O diffusion along the Σ5 (210)[001] symmetric tilt grain boundary in fcc Rh by RPBE (remark: the same calculation in r2SCAN missed its lab check) => energy of the substitutional O above the most stable state of O there 0.28 eV, energy of the interstitial O above the most stable state of O there 0.00 eV